First-principles data

gaseous Al(NEtMe)2⁺, singlet, cation of: bis(ethylmethylamido)aluminium / ωB97X-D3(BJ) / Al–N distance (center to ligand): 1.732 Å / N–Al–N interatomic angle: 180 deg
intermediate of the Al(OH)₂(H₂O)-NHAl(OH)₂(H₂O) + NH₃ reaction (AlN cluster model, Al–N cleavage, in water), 3 further explicit waters, etchant at 1 mol/L, a path on which the metal first binds the new group; at this point: with the bond whole and a new group other than water on the metal / B3LYP-D4/C-PCM / Al–N distance to the leaving group: 1.946 Å
first transition state in the aqueous cleavage of the Al-N bond of Al(OH)2(H2O)-NHAl(OH)2(H2O) (a cluster model of AlN) by H2O2 (keeping its O-O bond), 3 further explicit waters, etchant at 1 mol/L, a path on which the metal first binds the new group; at this point: Al-O forms / B3LYP-D4/C-PCM / Al–N distance to the leaving group: 1.895 Å / modulus of the imaginary frequency ωi: 70 1/cm / Al···O distance for the bond being formed: 2.900 Å / angle between the forming bond and the leaving-group bond: 77 deg
gas-phase protolysis Al(CH3CH(CH3)O)(CH3)2 + N2H4 → Al(NH2NH)(CH3)2 + CH3CH(CH3)OH / ωB97X-D3(BJ) / r_Al–N (new bond in product 1): 1.84 Å / MBO(Al–N) for the new bond in the first product: 1.37 / q_Al (Hirshfeld, product 1): 0.52 e / newly formed H–O bond distance in product 2: 0.96 Å / MBO(H–O) for the new bond in the second product: 0.98
product complex of the gas-phase ligand exchange Ti(N(CH3)2)4 + Al(CH3)3 → Ti(N(CH3)2)3(CH3) + Al(N(CH3)2)(CH3)2, calculated as a singlet / ωB97X-D3(BJ) / Al–N distance (bond formed in the reaction): 1.91 Å / MBO of the Al–N bond that forms in the reaction: 0.64
reactant complex of the gas-phase ligand exchange SiH3N(CH3)2 + Al(C2H5)3 → SiH3CH2CH3 + Al(N(CH3)2)(C2H5)2, calculated as a singlet / ωB97X-D3(BJ) / Al–N distance (bond formed in the reaction): 2.08 Å / MBO of the Al–N bond that forms in the reaction: 0.44
intermediate of the gas-phase ligand exchange Cu(iPr-amd) + Al(CH3)2Cl → CuCl + Al(iPr-amd)(CH3)2, singlet, with both the old and the new bonds; iPr-amd: N,N'-diisopropylacetamidinate / ωB97X-D3(BJ) / Al–N distance (bond formed in the reaction): 1.93 Å / MBO of the Al–N bond that forms in the reaction: 0.71
intermediate of the gas-phase ligand exchange Nb((CH3)3CN)(N(CH3)2)3 + AlH3 → NbH((CH3)3CN)(N(CH3)2)2 + AlH2(N(CH3)2), spin singlet, original and newly formed bonds coexisting / ωB97X-D3(BJ) / Al–N distance (bond formed in the reaction): 1.92 Å / MBO of the Al–N bond that forms in the reaction: 0.66
the gas-phase protolysis Al(CH3)2Cl + N2H4 → Al(NH2NH)(CH3)Cl + CH4 / ωB97X-D3(BJ) / r_Al–N (new bond in product 1): 1.82 Å / MBO(Al–N) for the new bond in the first product: 1.45 / q_Al (Hirshfeld, product 1): 0.51 e / newly formed H–C bond distance in product 2: 1.10 Å / MBO(H–C) for the new bond in the second product: 1.00
gaseous Al(NEtMe2), name: (ethyldimethylamine)aluminium / ωB97X-D3(BJ) / interatomic distance d(Al-N): 2.233 Å
gaseous Al(NiPr2)3 / PBE0-D3(BJ) / Al-N bond length (central atom to ligand): 1.804 Å / IAO charge on the central Al: 1.10 e / net atomic charge of the central aluminum atom by Bader partitioning: 2.44 e
product complex of the gas-phase ligand exchange Ti(N(CH3)2)4 + AlH(CH3)2 → TiH(N(CH3)2)3 + Al(N(CH3)2)(CH3)2, calculated as a singlet / ωB97X-D3(BJ) / Al–N distance (bond formed in the reaction): 1.92 Å / MBO of the Al–N bond that forms in the reaction: 0.63
gaseous Al(NH2)3, name: triamidoaluminium / ωB97X-D3(BJ) / Al–N distance (center to ligand): 1.775 Å / N–Al–N interatomic angle: 120 deg